{"compound": "monoclinic Ag1 La4 Te12", "space_group": "Cm, monoclinic", "method": "r2SCAN+rVV10", "ρ [g/cm^3]": 6.63, "E_hull (compound itself excluded from the hull) [meV/atom]": 25, "energy of cohesion [eV atom⁻¹]": 4.11, "N(EF) [per eV per atom]": 0.19}
{"compound": "tetragonal C1 Pa1 Si2 V2", "space_group": "P4/mmm, tetragonal", "method": "PBEsol", "ρ [g/cm^3]": 7.93, "E_hull (compound itself excluded from the hull) [meV/atom]": -65, "N(EF) [per eV per atom]": 0.63}
{"compound": "tetragonal F1 In1 Ra2 Sb2", "space_group": "P-4m2, tetragonal", "method": "r2SCAN+rVV10", "ρ [g/cm^3]": 7.00, "E_hull (compound itself excluded from the hull) [meV/atom]": 112, "energy of cohesion [eV atom⁻¹]": 3.68}
{"compound": "tetragonal Pd27 Rh3 Y10", "space_group": "I4/m, tetragonal", "method": "r2SCAN", "ρ [g/cm^3]": 9.88, "E_hull (compound itself excluded from the hull) [meV/atom]": 26, "energy of cohesion [eV atom⁻¹]": 5.03, "N(EF) [per eV per atom]": 0.43}
{"compound": "Cu16ZnGa6SnB8S32", "space_group": "P-4", "method": "r2SCANh", "ρ [g/cm^3]": 4.32}
{"compound": "triclinic Ba2 N9 Zr6", "space_group": "P-1, triclinic", "method": "r2SCAN", "ρ [g/cm^3]": 6.11, "E_hull (compound itself excluded from the hull) [meV/atom]": -13, "energy of cohesion [eV atom⁻¹]": 6.49, "N(EF) [per eV per atom]": 0.17}
{"compound": "tetragonal Al5 Ge1 P4", "space_group": "I-4, tetragonal", "method": "PBEsol", "ρ [g/cm^3]": 2.61, "E_hull (compound itself excluded from the hull) [meV/atom]": 119, "N(EF) [per eV per atom]": 0.51}
{"compound": "tetragonal Ba1 Ge2 Ru2", "space_group": "I4/mmm, tetragonal", "method": "r2SCANh", "ρ [g/cm^3]": 7.59, "E_hull (compound itself excluded from the hull) [meV/atom]": 29}
{"compound": "Zr3AuGa", "space_group": "Pmc21", "method": "r2SCAN", "ρ [g/cm^3]": 8.73, "E_hull (compound itself excluded from the hull) [meV/atom]": 61, "energy of cohesion [eV atom⁻¹]": 5.17, "N(EF) [per eV per atom]": 0.89}
{"compound": "trigonal Al1 Hf1 Te2", "space_group": "P-3m1, trigonal", "method": "r2SCAN", "ρ [g/cm^3]": 7.04, "E_hull (compound itself excluded from the hull) [meV/atom]": 412, "energy of cohesion [eV atom⁻¹]": 3.99, "N(EF) [per eV per atom]": 0.37}
{"compound": "orthorhombic Te1 Th3", "space_group": "Pbcm, orthorhombic", "system": "spin-restricted", "method": "r2SCAN", "ρ [g/cm^3]": 10.44, "energy of cohesion [eV atom⁻¹]": 5.54, "N(EF) [per eV per atom]": 1.081}
{"compound": "cubic Br1 Cl3 Tl4", "space_group": "Im-3m, cubic", "method": "r2SCAN+rVV10", "ρ [g/cm^3]": 7.39, "E_hull (compound itself excluded from the hull) [meV/atom]": 6, "energy of cohesion [eV atom⁻¹]": 3.00}
{"compound": "tetragonal Cs8 I6 Pd1", "space_group": "I4/mmm, tetragonal", "method": "r2SCAN+rVV10", "ρ [g/cm^3]": 4.44, "E_hull (compound itself excluded from the hull) [meV/atom]": 40, "energy of cohesion [eV atom⁻¹]": 2.70}
{"compound": "W8HSe16", "space_group": "P-6m2", "method": "r2SCAN", "ρ [g/cm^3]": 8.70, "energy of cohesion [eV atom⁻¹]": 4.79, "N(EF) [per eV per atom]": 0.182}
{"compound": "Ag2CdSnS4", "space_group": "Pm", "method": "r2SCAN+rVV10", "ρ [g/cm^3]": 4.90, "E_hull (compound itself excluded from the hull) [meV/atom]": 74, "energy of cohesion [eV atom⁻¹]": 3.30, "experiment": "Ag2CdSnS4 (orthorhombic): density = 4.9521 g/cm³ (X-ray density)"}
{"compound": "hexagonal dicobalt boride (Co2B)", "space_group": "P6222, hexagonal", "method": "r2SCAN", "ρ [g/cm^3]": 8.29, "E_hull (compound itself excluded from the hull) [meV/atom]": 9, "energy of cohesion [eV atom⁻¹]": 5.40, "N(EF) [per eV per atom]": 0.71, "experiment": "Co2B (I4/mcm): density = 8100 kg/m³"}